gaseous MoO(C2H5)Cl2 was studied in ωB97X-D3(BJ), where its permanent dipole moment equals 1.42 D.
gaseous Hf(C16H34N2O2)2 (C16H34N2O2 has SMILES CN(CCN(C)CC([O-])C(C)(C)C)CC([O-])C(C)(C)C) (from the crystal with space group P-1, 2 formula units per primitive cell, hypothetical packing copied from the Zr analogue, an ordered model of a disordered crystal) was studied in rev-vdW-DF2, where its total dipole moment equals 1.62 D, its Hf-O bond length (avg.) equals 2.056 Å and its Hf-N bond length (avg.) equals 2.627 Å.
Within ωB97X-D3(BJ), gaseous W(CH3O)Br4 is found to have a permanent dipole moment of 4.28 D.
gaseous Ti(iPr-amd)(C5Me5)(Et) (derived from the crystal (space group P21/c, 8 formula units per primitive cell)) was studied in rev-vdW-DF2, where its total dipole moment equals 2.08 D, its Ti-N bond length (avg.) equals 2.074 Å and its Ti-C bond length (avg.) equals 2.342 Å.
Within ωB97X-D3(BJ), gaseous Ru(OH)2F3 is found to have a permanent dipole moment of 2.70 D.
gaseous Bi(C3H5O)3 (C3H5O has SMILES C=CC[O-]) (from the crystal with space group P-1, 8 formula units per primitive cell, an ordered model of a disordered crystal) was studied in rev-vdW-DF2, where its total dipole moment equals 2.84 D and its Bi-O bond length (avg.) equals 2.101 Å.
gaseous Ti(NH2)I3 was studied in ωB97X-D3(BJ), where its permanent dipole moment equals 2.80 D.
gaseous Zn(CH3CH(CH3)O)Cl was studied in ωB97X-D3(BJ), where its permanent dipole moment equals 2.04 D.
Within ωB97X-D3(BJ), gaseous Hf(CH3)3F is found to have a permanent dipole moment of 1.23 D.
gaseous In(C9H16NO2)3 (C9H16NO2 has SMILES CCOCCN=C(C)C=C(C)[O-]) (from the crystal structure (P21/c, Z = 4, primitive cell), Ga-analogue packing assumed (hypothetical)) was studied in rev-vdW-DF2, where its total dipole moment equals 3.16 D, its In-O bond length (avg.) equals 2.178 Å and its In-N bond length (avg.) equals 2.241 Å.
Within rev-vdW-DF2, gaseous Fe(C11H19Si)2 (C11H19Si has SMILES CC(C)(C)[Si](C)(C)[c-]1cccc1) (from the crystal with space group Pbcn, 4 formula units per primitive cell) is found to have a total dipole moment of 0.19 D and a Fe-C bond length (avg.) of 2.038 Å.
gaseous TaH3(CH3S)Cp was studied in ωB97X-D3(BJ), where its permanent dipole moment equals 1.61 D.